When O3 adsorbate on a fluorinated wz-ZnO(0001) slab with 5.6 bridging F per nm² (not dissociated, surface concentration 0.92E14 cm-2) is calculated with rev-vdW-DF2//r2SCAN+rVV10 (remark: not checked against measurements; the gap nearly closes, so it's sensitive to the cell and method; the slab has an unscreened polarization field; a bond of the surface opens), the energy of adsorption, negative when adsorption is favorable is -0.83 eV. When the 11 O atoms (those within 4 Å of the defect) at an O vacancy (charge 0; the missing O was bonded to 1 In and 2 Zn; nearest metals Zn at 1.6 Å, Zn at 1.6 Å, In at 1.9 Å, Zn at 3.3 Å and Zn at 3.4 Å) in amorphous In-Zn oxide (In:Zn = 1:2) is calculated with r2SCAN (remark: not checked against measurements; a learned potential made the glass), the average initial-state O 1s core-level binding energy shift relative to the same atoms in the defect-free structure is 0.01 eV. When Al_{Ga}–Be_{i} in wurtzite gallium nitride (space group #186) (charge +2, Cs symmetry, local vibrational mode: the 6th highest of 10 found about its light atoms, in a phonon gap) is calculated with r2SCAN (remark: further local modes may be missing), the kinetic energy distribution (KED) fraction for the Al atom in the defect is 0.03 and the tilt of the defect Be atom's oscillation direction away from the c-axis is 26 deg. We ran r2SCAN on HSE06 geometries on a Cl atom occupying a C lattice site neighboring a vanadium atom occupying a Si lattice site in 4H-silicon carbide (4H polytype, charge +2, spin 1, on the quasi-cubic site of C and the quasi-cubic site of Si, about C3v symmetry, nucleus: Si with 4 C at 1.84 to 1.91 Å, 3.17 Å from the atom with the most spin, mean of 6 alike) and found that its spin-up minus spin-down electron count in the atom's Voronoi cell is 0.006 electrons. When gaseous Ru(OOH)Cl3 is calculated with PW6B95-D3(BJ)//ωB97X-D3(BJ), the singlet–triplet gap (ET − ES) is 15.9 kJ/mol. We ran r2SCAN+rVV10 on a polar o-phase (Pca21) Hf0.5Zr0.5O2 (101) film with 8 layers of metal ions and vacuum on both sides (polar c axis, layer-by-layer Hf/Zr ordering, 3 adsorbed HF per face per 37 Å² surface unit cell) (remark: not checked against measurements; includes the effect of the field from its faces' net charge; the bare film is only metastable; it may have no barrier to the lower form; only metastable) and found that its total-energy change on adsorption per HF added to the pristine slab (negative if stabilizing) is -2.158 eV. We ran r2SCAN on defect complex of an oxygen vacancy and an added nitrogen atom near the a-SiO2/a-InGaZnO4 heterointerface (within non-crystalline InGaZnO4, 6.3 Å from interface no. 2) (remark: one site in one model; not checked against measurements) and found that its dissociation energy for release of a free N atom, defect charge q = 0 in both initial and final states is 3.90 eV. When the Cu_{Si} defect in orthorhombic silicon carbodiimide nitride (space group #41) is calculated with r2SCAN with HSE06 band edges (remark: less sure for a partly filled d or f shell; an unsure finite-size correction; the carriers may be the host's own; a charge may not be stable; the host's gap may be too narrow; this method missed its lab check), the ε(-2/-3) − Ev is 4.66 eV and the Ec − ε(-2/-3) is 1.11 eV. We ran r2SCAN on near-interface Sn_In plus F in an a-HfO2/a-In2O3 stack (within non-crystalline In2O3, 0.3 Å from interface no. 1) (remark: one site in one model; shallow levels aren't counted; includes a wider rearrangement of the stack; its depth differs with its charge) and found that its stable defect charge at EF − EV = 0, with EV that of a-In2O3 is 2 e and its stable charge state at the CBM of amorphous In2O3 is 0.00 e. When the reaction of RuF5 with CH3OH to form Ru(CH3O)F4 and HF in the gas phase is calculated with ωB97M-V//ωB97X-D3(BJ) (remark: this method missed its lab check on transition metals' reaction enthalpies), the enthalpy change of the reaction at 298 K is -71.2 kJ/mol, the ΔGr at 1 bar and 100 °C is -64.5 kJ/mol, the ΔGr at 1 bar and 200 °C is -62.7 kJ/mol, the ΔGr at 1 bar and 300 °C is -61.1 kJ/mol and the ΔGr at 1 bar and 400 °C is -59.7 kJ/mol. When Bi on Al's site in rhombohedral LaAlO3 (space group R-3c) (net spin 0 μB at charge +2 and 1 μB at charge +1) is calculated with HISS (remark: one charge is never the lowest (negative U); such barriers missed their lab check, and real ones can be far lower), the classical thermal barrier for electron capture from the 1D configuration-coordinate model, starting charge state +2 is 0.10 eV, the Marcus barrier for electron capture in charge state +2 is 0.13 eV, the classical hole capture barrier at charge +1 from the configuration coordinate diagram is 1.21 eV and the Marcus barrier height for hole trapping at the defect with charge +1 is 0.84 eV. When the reaction Mo(N(CH3)2)4* → Mo(CH3NCH2)(N(CH3)2)3* + H* on Mo(321) precovered with 6.6 CO per nm² (1.67 nm² cell) is calculated with harmonic transition-state theory on RPBE//rev-vdW-DF2 (remark: the layer rearranges into a higher form than its reference, and a lower one may exist; may be too fast, as any rise to the separated fragments isn't counted; the reactant is unbound in this method, so this means little), the lg(k_fwd/s⁻¹) at 200 °C is 6.8, the lg(k_fwd/s⁻¹) at 300 °C is 7.9 and the lg(k_fwd/s⁻¹) at 400 °C is 8.7. We ran r2SCAN on an O atom (bonded to 4 In; to 3 In without the defect; 3.46 Å from the defect) at interstitial H (charge +1; as a hydroxyl; nearest metals Zn at 2.5 Å, Zn at 2.6 Å, Zn at 2.6 Å, In at 2.6 Å and In at 2.8 Å) in amorphous InZnO_x (In/Zn = 1/1) (remark: such values missed their lab check; a learned potential made the glass) and found that its nuclear quadrupole coupling constant C_Q of ¹⁷O is -2.43 MHz and its quadrupolar asymmetry parameter ηQ is 0.39. When an m-Hf0.5Zr0.5O2 (-111) slab in vacuum (P21/c, 6 cation layers) (Hf and Zr in alternate planes, with 2 H2O taken up on each face, doped with 2 Gd for Hf and 1 O vacancy per 44 Å² cell, dopants in the second cation layer at the face with the higher vacuum level before doping) is calculated with one-shot HSE06 on r2SCAN+rVV10 orbitals and geometries (remark: the same calculation in r2SCAN+rVV10 missed its lab check), the E_seg relative to the slab center (negative favors segregation) is -0.253 eV per Gd. When trigonal silicon nitride (space group #159) (α-Si3N4-type, uniaxial-stress tension in the [0001] direction, remaining stresses relaxed) is calculated with r2SCAN, the transverse strain perpendicular to the loading direction and to [1-100] at 15% tensile strain is -3.2 %, the transverse strain perpendicular to the loading direction and to [1-100] at 17.5% tensile strain is -3.7 %, the transverse strain perpendicular to the loading direction and to [1-100] at 20% tensile strain is -4.2 %, the transverse strain perpendicular to the loading direction and to [1-100] at 22.5% tensile strain is -4.8 %, the transverse strain perpendicular to the loading direction and to [1-100] at 25% tensile strain is -5.3 % and the transverse strain perpendicular to the loading direction and to [1-100] at 27.5% tensile strain is -5.9 %. We ran RPBE ΔSCF on r2SCAN+rVV10 geometries on a surface Co atom (bonded to 9 Co, and to Cl and Ta of the adsorbate; 0.1 Å above the adsorbate-free surface's top heavy atom) beside the adsorbed product of the step TaCl5 → TaCl4* + Cl* on Co(0001) (clean surface) (adsorption density 1.19 nm⁻²) (remark: its lab check passed, but had no case like this; the product may have lower forms; about the mean of a spin-split line) and found that its Co 2p3/2 core-level shift with respect to the substrate line is -0.17 eV. When As_C at a C dangling-bond site backed by three Si atoms near the SiO2/4H-SiC{0001} interface (1.0 Å from the SiO2/4H-SiC(000-1) C-face interface (interface 2), on the 4H-SiC side) is calculated with HISS (remark: one site in one model; the same calculation in HSE06 missed its lab check), the defect level (+1/0) above EV of 4H-SiC is 0.08 eV. When Li_{Be}–Li_{Be} in bromellite (beryllium oxide) (lowest-energy configuration for each charge state) is calculated with DD-r2SCAN (remark: not checked against measurements), the relaxation volume for q = +1, EF at the VBM is 11.9 Å3, the Ω_rel for q = +1 with EF at the conduction-band minimum is 20.1 Å3, the change in formation energy per unit tensile biaxial strain in the (001) plane for charge state +1 with the Fermi level at the valence band maximum is -176 meV/%, the minimum ∂E_form/∂ε over orientations, uniaxial tension along [100] with lateral relaxation, charge state +1, Fermi level at Ev is -132 meV/% and the formation energy change per unit tensile strain under [100] uniaxial stress, highest value over orientations, q = +1, EF at the valence band maximum is 44 meV/%. When a surface O atom (bonded to In, and to B of the adsorbate; 0.1 Å above the adsorbate-free surface's top heavy atom) beside the adsorbed product of the step O-BCl2* + H2O → O-BCl(OH)* + HCl (earlier: BCl3 binds at O-H and loses Cl as HCl) on amorphous InGaZnO4 with a surface OH density of 6.9 nm⁻² (adsorption density 0.86 nm⁻²) is calculated with HSE06 ΔSCF on r2SCAN+rVV10 geometries (remark: its lab check passed, but had no case like this; one small patch, and a learned potential made the glass; the surface is metastable, as it has a lower form; the product may have lower forms), the O 1s BE (vs. E_vac of the adsorbate-free surface, one-point calibration to experiment) is 535.50 eV and the O 1s core-level shift with respect to the substrate line is 0.96 eV. We ran r2SCAN on polar orthorhombic (Pca21) HfO2 with Y on 6.25% of the cation sites and compensating vacancies on 1.56% of the O sites ((001) film, -1% biaxial strain, one Hf30Y2O63 SQS, lowest-barrier unconstrained switching path found, 32 f.u.) (remark: not checked against measurements; the path passes a structure below both polar states) and found that its ΔEsw (switching barrier) is 32.0 meV per formula unit. When the reaction chd* → cyclo[CH2CHCHCHCHCH]* + H* on Mo/Si-terminated tetragonal MoSi2(110) (chd: 1,3-cyclohexadiene) is calculated with harmonic transition-state theory on RPBE//rev-vdW-DF2 (remark: the barrier may be too low, as DFT didn't follow the whole path), the lg(k_fwd/s⁻¹) at 200 °C is 4.1, the lg(k_fwd/s⁻¹) at 300 °C is 5.7, the lg(k_fwd/s⁻¹) at 400 °C is 6.9, the log10(k_rev/s⁻¹) at 300 °C, per site at unit coverages is 8.3 and the log10 of the reactive uptake coefficient per gas-surface collision at T = 300 °C is -10.0. We ran LAK ΔSCF on r2SCAN geometries on a hydroxyl's O at interstitial H (charge +1) in amorphous GaZnO_x (Ga/Zn = 1/1) (remark: a learned potential made the glass; without the cell's charged background, about 0.2 eV higher per unit of positive charge; some sites include a lasting rearrangement of the glass) and found that its O 1s BE shift vs. the defect-free film's O mean (average of the 5 sites with 3 Zn as bonded neighbors) is 1.73 eV. When a pair of substitutional Cl atoms on adjacent top and bottom Se sites in freestanding monolayer 2H-WSe2 is calculated with HSE06 (remark: such sites, shapes and spins missed their lab check), the net spin magnetic moment (q = +2) is 0.0 μ_B, the net spin magnetic moment (q = +1) is 1 μ_B, the net spin magnetic moment (q = 0) is 0.0 μ_B and the net spin magnetic moment (q = -1) is 1 μ_B. We ran PBEsol on a single Au adatom on Rh(111) with both in-plane lattice constants reduced by 1.5% (remark: the same calculation in r2SCAN+rVV10 missed its lab check on metal adatoms) and found that its E_ads (vs. isolated atom, negative = bound) is -3.321 eV. When ZrN(100) from a bare start, with 2.4 N per nm² substituted, each by 3 Cl (cell area 0.84 nm²) is calculated with RPBE//r2SCAN+rVV10, the work function is 5.15 eV and the shift in work function (ΔΦ) caused by the surface modification is 3.02 eV. When a recoiling O atom in Si2N2O (sinoite structure, axes c < b < a, bonded to 2 Si, 200-atom cell at 0 K, kicked along [-0.18 0.26 1], 61° from pointing at a bonded neighbour, on a line that passes 1.3 Å from the N atom 2.5 Å ahead, one trajectory after a recoil of 18.8 eV) is calculated with PBEsol on r2SCAN geometries (remark: not checked against measurements), the maximum potential energy along the trajectory relative to the perfect crystal is 14.09 eV. When the product complex of the gas-phase protolysis Rh(EtCp)(CO)2 + CH3OH → Rh(CH3O)(CO)2 + EtCpH (singlet; EtCpH: 1-ethylcyclopentadiene) is calculated with ωB97X-D3(BJ), the length of the Rh–C bond that is cleaved in the reaction is 2.32 angstrom, the Mayer bond order (MBO) of the Rh–C bond cleaved during the reaction is 0.71, the length of the H–O bond that is cleaved in the reaction is 4.60 angstrom, the Mayer bond order (MBO) of the H–O bond cleaved during the reaction is 0.00, the distance between the Rh and O atoms that become bonded in the reaction is 1.96 angstrom and the Mayer bond order of the Rh–O bond formed in the reaction is 0.60. When an O atom (neighbours Ga at 1.87 Å (which has 4 O), Zn at 1.92 Å (4 O), In at 2.21 Å (6 O)) in amorphous multicomponent oxide with In, Ga and Zn cations in a mole ratio of 1:4:1 (defect-free, melt-quenched sample 1, broadened by 1 eV, energy scale aligned to the experimental peak of ZnO) is calculated with r2SCAN with a full core hole (remark: not checked against measurements; a learned potential made the glass), the absolute height of the 1st of 3 peaks in the oxygen K-edge absorption spectrum is 1.13 Mb, the O K-edge XAS peak cross-section (peak 2 of 3) is 0.83 Mb and the maximum cross-section of the 3rd of 3 peaks in the O K-edge absorption spectrum is 0.41 Mb. When Mg/Pd(100) (single adatom) is calculated with r2SCAN+rVV10 (remark: this method missed its lab check on barriers; the slab's magnetism may be an artefact), the adatom migration barrier for hopping in the most favorable direction is 0.648 eV and the Ea (exchange mechanism, adatom with surface atom) is 1.117 eV. We ran HSE06 on the O-site F dopant in amorphous InGaZnO (In/Ga/Zn = 1/2/1) (O site with initial bond lengths O–Ga = 1.84 and 1.93 Å, O–In = 2.10 Å, O–Zn = 2.30 Å) (remark: a learned potential made the glass; not checked against measurements; one site in one model) and found that its Fermi level, counted upwards from the conduction band minimum, at which the ion takes two electrons and parts into a neutral O vacancy and a distant ion (charge +1) is 0.26 eV. We ran PBEsol on a lone Pb atom adsorbed on H-covered Si(100)-2×1 (two H per dimer, one on each Si atom) (remark: the same calculation in r2SCAN+rVV10 missed its lab check on metal adatoms) and found that its E_ads (vs. isolated atom, negative = bound) is -2.066 eV. We ran LAK on r2SCAN geometries on a Zn atom (neighbours O at 1.92, 1.97, 2.02 and 2.03 Å; nearest metal In at 2.91 Å; 1.92 Å from the defect) at an O vacancy (charge +2; the missing O was bonded to 2 In and 1 Zn; nearest metals Zn at 1.9 Å, In at 1.9 Å, In at 2.3 Å, In at 3.1 Å and In at 3.2 Å) in amorphous In-Ga-Zn oxide (In:Ga:Zn = 4:1:1) (remark: such values missed their lab check; a learned potential made the glass) and found that its ⁶⁷Zn quadrupole coupling constant (C_Q) is -21.2 MHz and its quadrupolar asymmetry parameter ηQ is 0.45.